{"compound": "Ni3Co3Fe2", "space_group": "Pmmm", "system": "+3% biaxial strain in the (001) plane", "method": "SevenNet-0 (machine-learned potential)", "volume per atom [Å3/atom]": 11.1}
{"compound": "Ga6PdCe", "space_group": "P4/mmm", "method": "PBE", "largest local spin magnetic moment μ_spin [μ_B]": 0.553}
{"compound": "SnPbSr2O6", "space_group": "Fm-3m", "method": "mBJ", "conduction-band effective mass [mₑ]": 0.17}
{"compound": "Cd5SeTe4", "space_group": "R3m", "method": "MACE-MPA-0 (machine-learned potential)", "formation energy per atom [eV/atom]": -0.51}
{"compound": "VNb7", "space_group": "P2/m", "system": "+0.8% uniaxial strain along [010]", "method": "GFN1-xTB (tight binding)", "elastic strain energy [meV per atom]": 0.619, "tension-positive uniaxial stress [GPa]": 0.989}
{"compound": "TiCd2SiO6", "space_group": "Fm-3m", "method": "PBEsol", "volume per atom [Å3/atom]": 10.1}
{"compound": "HfLi4CO6", "space_group": "C2", "method": "PBEsol", "conduction-band effective mass [mₑ]": 1.58}
{"compound": "AlBNP", "space_group": "P-6m2", "method": "PBE+D3", "formation energy per atom [eV/atom]": -0.49}
{"compound": "TaTiC2", "space_group": "Fd-3m", "method": "r²SCAN+rVV10", "remark": "doubtful: it includes the strain energy of another functional's geometry", "E − E(R-3m ordering) [meV per atom]": 0.097}
{"compound": "SnSiGeO6", "space_group": "P1", "system": "+2.4% biaxial strain in the (010) plane", "method": "LDA", "calculated smallest direct gap [eV]": 2.972}
{"compound": "Zr2HfCN2", "space_group": "P3m1", "system": "+2.4% uniaxial strain along [0001]", "method": "PET-OMAD-S (machine-learned potential)", "volume per atom [Å3/atom]": 12.1}
{"compound": "Cu2La", "space_group": "P6/mmm", "method": "PBEsol", "density of states within about 0.2 eV of the Fermi energy [states/eV per atom]": 0.617, "mean Fermi speed [10⁵ m/s]": 5.356}
{"compound": "bismuth oxide", "space_group": "R-3c", "system": "on the lattice of Tl2O3", "method": "HSE03", "calculated band gap [eV]": 2.27, "expt.": "unstrained Bi2O3 (cubic): band gap = 2.9 eV (300 K, approximate)"}
{"compound": "SnGe2", "space_group": "P-3m1", "method": "PET-OMAD-S (machine-learned potential)", "formation energy per atom [eV/atom]": 0.04}
{"compound": "MnP-type platinum silicide", "method": "SevenNet-l3i5 (machine-learned potential)", "GH [GPa]": 31.09, "VRH Young's modulus [GPa]": 87.45}
{"compound": "tungsten triselenide", "space_group": "C2/m", "method": "PBEsol", "mean first-shell distance at the Se site [Å]": 2.472}